formula  space group  method  theoretical band gap Eg [eV]
BeB2O4  Pc  HSE06 hybrid DFT  9.91
Mg2SeS  #166  r2SCAN+rVV10  2.62
InAl7N8  #8  r2SCAN meta-GGA  3.78
Sr2Al2S5  #63  HSE06 hybrid DFT  3.59
K3SbO  #1  DD-RSH-CAM with spin-orbit coupling  1.95
La6Ce3N10  #166  r2SCAN meta-GGA  0.65
hafnium iodide  #15  G0W0 with spin-orbit coupling  3.35
BaLaCuThS5  #69  r2SCAN meta-GGA  0.92